Na4MgAu [I422]
functional: PBE
theoretical E$_g$: 0.0 eV